DFT results

| Formula | Case | Functional | Remark | Segregation energy relative to a substitutional site in bulk Cu (negative = favorable segregation) [eV] |
|---|---|---|---|---|
| Pd at the Cu Σ3 (112)[11̄0] symmetric tilt GB (fcc) | substitutional for Cu in the GB plane, 0.63 nm² per solute | r²SCAN | this method missed its lab check | 0.01 |